PBEsol run on VO₂, (100) slab, thickness ≈ 11 Å finished: unit cell dimension a = 2.805 Å, unit-cell edge length b = 4.537 Å, average distance from each atom to its closest neighbor = 1.846 Å, vertical height h between the lowest and highest atoms = 11.10 Å
rev-vdW-DF2 run on Ge4S2SeTe (Pm), sheet, 1 layer finished: average distance from each atom to its closest neighbor = 2.517 Å, vertical height h between the lowest and highest atoms = 8.474 Å, unit cell dimension a = 3.929 Å, unit-cell edge length b = 4.236 Å
PBEsol run on InBi₂SbTe₆, neutral missing Te atom (v_Te) (site 5 of 6) in a sheet, 20-atom simulation cell finished: vertical height h between the lowest and highest atoms = 7.379 Å, average outward breathing displacement of the defect's nearest neighbours = -0.058 Å, maximum host-atom displacement = 0.156 Å
PBE run on Li₄Nb₃Ti (#229) finished: mean density of states in a window of roughly ±0.4 eV centred on EF = 0.647 states/eV per atom
PBEsol run on GeHfSiO6 (P2) (remark: doubtful: the cell and its end members may not have kept one structure) finished: ΔE_mix vs. C222 GeSi₂O₆ and C222 GeHf₂O₆ = -2.774 meV per atom
AM05 run on NiRuSi₂ (#123), (110) slab, 6.2 Å thick film finished: work function φ = 4.64 eV
rSCAN run on AlB2-type TiB₂ (#191) finished: mean density of states in a window of roughly ±0.4 eV centred on EF = 0.123 states/eV per atom
PBEsol run on W₂GeSi₃ (#38), (010) slab, 4.6 Å thick film finished: E_surf = 2.29 J/m²